Simulation summary

compound  method  formation energy [eV per atom]
cubic perovskite potassium trifluorozincate  HSE06 hybrid DFT  -2.71